transition-state theory on r2SCAN+rVV10 predicts that one He atom in amorphous SiO$_2$ with one OH group per six Si atoms (Si$_{36}$O$_{75}$H$_6$ model) (in the ring of 7 Si and 7 O forming one cell's limiting constriction, whose centre lies 2.19 Å from the nearest atom of the undistorted network, shortest contact 2.42 Å for He···O) (remark: not checked against measurements; the glass is a bond-switching model; uncertain by an order of magnitude or more; a real film may be far more permeable) has a cell-specific log10 permeability (mol/(m s Pa), dilute gas, T = 25 °C) of -16.1, a cell-specific log10 permeability (mol/(m s Pa), dilute gas, T = 200 °C) of -15.0 and a cell-specific log10 permeability (mol/(m s Pa), dilute gas, T = 400 °C) of -14.3.
transition-state theory on r2SCAN+rVV10 predicts that one H2O molecule in phosphorus-doped oxide (PSG) with 1 P per 8 Si (Si$_{32}$P$_4$O$_{74}$ cell) (in the ring of 7 Si, 2 P and 9 O forming one cell's limiting constriction, whose centre lies 2.13 Å from the nearest atom of the undistorted network, shortest contact 1.72 Å for H···O) (remark: not checked against measurements; the glass is a bond-switching model; uncertain by an order of magnitude or more; a real film may be far more permeable) has a cell-specific log10 permeability (mol/(m s Pa), dilute gas, T = 200 °C) of -16.1, a cell-specific log10 permeability (mol/(m s Pa), dilute gas, T = 400 °C) of -15.8 and a cell-specific log10 permeability (mol/(m s Pa), dilute gas, T = 900 °C) of -15.5.
transition-state theory on r2SCAN+rVV10 gives one Xe atom in low-density non-crystalline SiO$_2$ (in the ring of 10 Si and 10 O forming one cell's limiting constriction, whose centre lies 2.88 Å from the nearest atom of the undistorted network, shortest contact 3.08 Å for Xe···O) (remark: not checked against measurements; the glass is a bond-switching model; may hold only below about 10^4 Pa; the top is approximate, as no saddle converged; uncertain by an order of magnitude or more; a real film may be far more permeable) a cell-specific log10 permeability (mol/(m s Pa), dilute gas, T = 25 °C) of -18.3.
transition-state theory on r2SCAN+rVV10 gives one HF molecule in H-free a-SiO_xC_y with 9 at.% C (cell composition Si$_{42}$C$_{10}$O$_{64}$) (in the ring of 10 Si, 1 C and 9 O forming one cell's limiting constriction, whose centre lies 2.41 Å from the nearest atom of the undistorted network, shortest contact 1.63 Å for H···O) (remark: not checked against measurements; the glass is a bond-switching model; for the intact gas, which may also react with the glass; one of the path's saddles is unconfirmed, so the barrier may be too low; uncertain by an order of magnitude or more; a real film may be far more permeable) a cell-specific log10 permeability (mol/(m s Pa), dilute gas, T = 200 °C) of -13.4, a cell-specific log10 permeability (mol/(m s Pa), dilute gas, T = 400 °C) of -13.9 and a cell-specific log10 permeability (mol/(m s Pa), dilute gas, T = 900 °C) of -14.2.
transition-state theory on r2SCAN+rVV10 predicts that one Ar atom in porous organosilicate glass (SiCOH) with two methyl groups to three Si (modelled as Si27C18O45H54) (at one cell's bottleneck, centred 3.16 Å from the nearest atom of the undisturbed glass, closest contact Ar to H 3.19 Å) (remark: not checked against measurements; the glass is a bond-switching model; may be far too high, as there is hardly a barrier; the top is approximate, as no saddle converged; uncertain by an order of magnitude or more; a real film may be far more permeable) has a cell-specific log10 permeability (mol/(m s Pa), dilute gas, T = 25 °C) of -11.1, a cell-specific log10 permeability (mol/(m s Pa), dilute gas, T = 200 °C) of -11.6 and a cell-specific log10 permeability (mol/(m s Pa), dilute gas, T = 400 °C) of -11.9.
transition-state theory on r2SCAN+rVV10 predicts that one HF molecule in organosilicate glass (SiCOH) with CH2 as a quarter of its bridges (modelled as Si32C16O48H32) (at one cell's bottleneck, in a ring of 9 Si, 1 C and 8 O atoms, centred 2.17 Å from the nearest atom of the undisturbed glass, closest contact H to O 1.57 Å) (remark: not checked against measurements; the glass is a bond-switching model; uncertain by an order of magnitude or more; a real film may be far more permeable) has a cell-specific log10 permeability (mol/(m s Pa), dilute gas, T = 200 °C) of -15.5 and a cell-specific log10 permeability (mol/(m s Pa), dilute gas, T = 400 °C) of -15.4.
transition-state theory on r2SCAN+rVV10 predicts that one Ne atom in amorphous SiOCN network in which 11% of the atoms are hydrogen (simulation cell Si$_{40}$O$_{40}$N$_{18}$C$_{10}$H$_{14}$) (in the ring of 9 Si, 6 N and 3 O atoms forming one cell's bottleneck, centered 1.61 Å from the closest atom of the undeformed glass, with a closest contact of 1.99 Å between Ne and H) (remark: not checked against measurements; the glass is a bond-switching model; uncertain by an order of magnitude or more; a real film may be far more permeable) has a cell-specific log10 permeability (mol/(m s Pa), dilute gas, T = 25 °C) of -18.8, a cell-specific log10 permeability (mol/(m s Pa), dilute gas, T = 200 °C) of -16.9 and a cell-specific log10 permeability (mol/(m s Pa), dilute gas, T = 400 °C) of -15.9.
transition-state theory on r2SCAN+rVV10 predicts that one CO molecule in a-SiCN:H with 39 at.% H (modeled as Si$_{36}$N$_{22}$C$_{28}$H$_{54}$) (closest guest–host pair O···H at 2.32 Å, in one cell's bottleneck centred 2.1 Å from the nearest atom of the glass without the guest) (remark: not checked against measurements; the glass is a bond-switching model; for the intact gas, which may also react with the glass; uncertain by an order of magnitude or more; a real film may be far more permeable) has a cell-specific log10 permeability (mol/(m s Pa), dilute gas, T = 25 °C) of -16.5, a cell-specific log10 permeability (mol/(m s Pa), dilute gas, T = 200 °C) of -15.9 and a cell-specific log10 permeability (mol/(m s Pa), dilute gas, T = 400 °C) of -15.4.
transition-state theory on r2SCAN+rVV10 predicts that one H2O molecule in amorphous Si:H at 10 at.% H concentration (cell composition H$_{12}$Si$_{108}$) (limiting constriction of one cell, ring size 10 (all Si), centered 1.96 Å from the closest atom of the pristine network, d$_{min}$(O–Si) = 1.94 Å) (remark: not checked against measurements; a learned potential made the glass; bonds of the glass change; for the intact gas, which may also react with the glass; the gas is partly an ion, which semilocal DFT favours; a lower path may be missing; uncertain by an order of magnitude or more; a real film may be far more permeable) has a cell-specific log10 permeability (mol/(m s Pa), dilute gas, T = 200 °C) of -43.7 and a cell-specific log10 permeability (mol/(m s Pa), dilute gas, T = 400 °C) of -35.5.
transition-state theory on r2SCAN on r2SCAN+rVV10 geometries predicts that one Ar atom in a-Si$_4$O$_5$N$_2$ (remark: not checked against measurements; a learned potential made the glass; uncertain by an order of magnitude or more; a real film may be far more permeable) has a log10 P (P in mol m⁻¹ s⁻¹ Pa⁻¹, dilute gas, 25 °C, median of 5 cells) of -55.2, a log10 P (P in mol m⁻¹ s⁻¹ Pa⁻¹, dilute gas, 200 °C, median of 5 cells) of -40.0, a log10 P (P in mol m⁻¹ s⁻¹ Pa⁻¹, dilute gas, 400 °C, median of 5 cells) of -32.2 and a log10 P (P in mol m⁻¹ s⁻¹ Pa⁻¹, dilute gas, 900 °C, median of 5 cells) of -24.4.
transition-state theory on r2SCAN+rVV10 gives one NH3 molecule in amorphous SiBCN network in which 8% of the atoms are hydrogen (simulation cell Si$_{28}$B$_{24}$N$_{54}$C$_8$H$_{10}$) (at one cell's bottleneck, in a ring of 6 Si, 3 B, 2 C and 7 N atoms, centred 1.44 Å from the nearest atom of the undisturbed glass, closest contact N to H 1.99 Å) (remark: not checked against measurements; the glass is a bond-switching model; may hold only below about 10^-8 Pa; for the intact gas, which may also react with the glass; uncertain by an order of magnitude or more; a real film may be far more permeable) a cell-specific log10 permeability (mol/(m s Pa), dilute gas, T = 25 °C) of -27.3.
transition-state theory on r2SCAN+rVV10 gives one Cl2 molecule in methyl-terminated OSG (SiCOH) with Me/Si ≈ 0.33 (Si$_{30}$C$_{10}$O$_{55}$H$_{30}$ cell) (remark: not checked against measurements; the glass is a bond-switching model; may hold only below about 10^4 Pa; uncertain by an order of magnitude or more; a real film may be far more permeable; in some cells a lower path may be missing, or the top is approximate, as no saddle converged) a log10 P (P in mol m⁻¹ s⁻¹ Pa⁻¹, dilute gas, 25 °C, median of 5 cells) of -24.0.
transition-state theory on PBE0-D3(BJ) on r2SCAN+rVV10 geometries gives one CH4 molecule in amorphous hydrogenated carbon (a-C:H) containing 36 at.% hydrogen (C$_{96}$H$_{54}$ model) (remark: not checked against measurements; the glass is a bond-switching model; uncertain by an order of magnitude or more; a real film may be far more permeable; in some cells a lower path may be missing) a log10 P (P in mol m⁻¹ s⁻¹ Pa⁻¹, dilute gas, 25 °C, median of 5 cells) of -56.8, a log10 P (P in mol m⁻¹ s⁻¹ Pa⁻¹, dilute gas, 200 °C, median of 5 cells) of -41.5 and a log10 P (P in mol m⁻¹ s⁻¹ Pa⁻¹, dilute gas, 400 °C, median of 5 cells) of -33.6.
transition-state theory on r2SCAN+rVV10 gives one NH3 molecule in 7 at.% F-doped silica glass (SiOF) modeled as Si$_{36}$F$_8$O$_{68}$ (closest guest–host pair H···F at 1.89 Å, in one cell's bottleneck centred 2.37 Å from the nearest atom of the glass without the guest) (remark: not checked against measurements; the glass is a bond-switching model; may hold only below about 10^5 Pa; uncertain by an order of magnitude or more; a real film may be far more permeable) a cell-specific log10 permeability (mol/(m s Pa), dilute gas, T = 25 °C) of -15.8.
transition-state theory on PBE0-D3(BJ) on r2SCAN+rVV10 geometries predicts that one H2 molecule in a-HfSiO$_4$ (remark: not checked against measurements; a learned potential made the glass; uncertain by an order of magnitude or more; a real film may be far more permeable; in some cells the top is approximate, as no saddle converged) has a log10 P (P in mol m⁻¹ s⁻¹ Pa⁻¹, dilute gas, 25 °C, median of 5 cells) of -24.1, a log10 P (P in mol m⁻¹ s⁻¹ Pa⁻¹, dilute gas, 200 °C, median of 5 cells) of -20.1, a log10 P (P in mol m⁻¹ s⁻¹ Pa⁻¹, dilute gas, 400 °C, median of 5 cells) of -18.1 and a log10 P (P in mol m⁻¹ s⁻¹ Pa⁻¹, dilute gas, 900 °C, median of 5 cells) of -16.0.